First-principles data

Sc-Zr-Ti-Sn compound ScZr4TiSn4 (P4/m, #83) by HISS+SOC -> calculated band gap Eg 0.00 eV
sodium lithium copper germanide (Na2LiCu3Ge6) (R32, #155) by N12-SX -> calculated band gap Eg 0.00 eV
palladium scandium telluride (Pd2ScTe3) (P-3m1, #164) by HSE -> calculated band gap Eg 0.00 eV
Pd-Cu-Ga compound Pd2CuGa (P4/mmm, #123), -1.6% (001) biaxial strain by HSE -> calculated band gap Eg 0.00 eV
lithium lutetium oxide (LiLuO2) (I4_1/amd, #141), under biaxial strain of +1.5% in the (110) plane, other dimensions fixed by r2SCAN+D3(BJ) -> calculated band gap Eg 4.35 eV
CdSbP (C2, #5) by HSE -> calculated band gap Eg 0.77 eV
In3Al2As2Sb3 (R3m) by HSE -> calculated band gap Eg 0.33 eV
Mg2Sc2S3Te2 (P-3m1, #164), cell parameters taken from Mg2Al2S3Te2 by HSE12 -> calculated band gap Eg 2.32 eV
Ni2BrCl3 (P-1, #2), 43% unlike-species pairs, P-1 ordering by HSE -> calculated band gap Eg 2.35 eV
RbMnCl3 (Pm-3m) by HSE -> calculated band gap Eg 5.47 eV
CH8N4O4Te (P-1) by HSEsol -> calculated band gap Eg 4.32 eV
Hf-Fe-Ir compound HfFeIr2 (P4/mmm, #123) by HSE (remark: doubtful: the cell isn't fully relaxed) -> calculated band gap Eg 0.00 eV
HfZrCo2Pt2Zn2 (P-4m2, #115), cell parameters taken from HfZrCo2Ni2Zn2 by HSE -> calculated band gap Eg 0.00 eV
TaVW2 (Fm-3m) by HSEsol -> calculated band gap Eg 0.00 eV
Zn4SiGe3O12 (Cm, #8), +3% (010) biaxial strain by HSE -> calculated band gap Eg 4.70 eV
ZrTa2WC4 (C2/m) by vdW-DF-cx -> calculated band gap Eg 0.00 eV
Ca-Gd-Ir-Pt compound CaGdIrPt (Amm2, #38) by GGA-PBEsol -> calculated band gap Eg 0.00 eV
tungsten aluminum oxide (WAlO4) (P-42_1m, #113) by N12 -> calculated band gap Eg 0.00 eV
potassium lead bromide (K2PbBr4) (C2/m, #12) by PBE0 -> calculated band gap Eg 4.46 eV
21R-SiC (R3m) by revTPSS -> calculated band gap Eg 1.71 eV [observed: band gap = 2.86 eV (21R, exciton energy gap, at 4.2 or 6 K)]
dicobalt nitride (Pbcn, #60) by r²SCAN -> calculated band gap Eg 0.00 eV
SrYAgSe3 (Cmcm) by r2SCAN+rVV10 -> calculated band gap Eg 1.75 eV
C22H18Cl2N2Pd (P-1), at 6 GPa by HSE06+D3(BJ) -> calculated band gap Eg 3.46 eV
Sc2Pt8Bi (P4/mmm) by r²SCAN -> calculated band gap Eg 0.00 eV